DFT-PBEsol run on Ba4SbCl5 in No. 71 finished: incompressibility = 27 GPa
DFT-PBEsol run on delafossite YCuO2 in R-3m finished: incompressibility = 127 GPa
MACE-MPA-0 (machine-learned potential) run on AuZn2Al6 in No. 189 finished: incompressibility = 73 GPa
DFT-PBEsol run on In2Ga4P3Sb3 in No. 156 finished: incompressibility = 58 GPa